Computed values

formula & system & method & remark & integrated IR absorption intensity per cell, polarised along the surface normal [km/mol] \\
\hline
amorphous SiO2 with a surface OH density of 4.1 nm⁻² & band of the bend of OH bonded to Si (the highest in wavenumber of 3 such; one mode per cell) at the reacting site before the step O-H* + SiH3(NiPr2) → O-SiH3* + HNiPr2, lateral cell size 1.5 nm² & PBEsol & not checked against measurements; one small patch, and a learned potential made the glass & 21 \\
pristine m-HfO2(-111) surface & band of the symmetric N-C stretch of CH3 bonded to N (one mode per cell) at the reacting site after the step SiMe3(NMe2) → SiMe3* + NMe2*, lateral cell size 1.3 nm² & r²SCAN+rVV10 & not checked against measurements; the product may have lower forms & 0.9 \\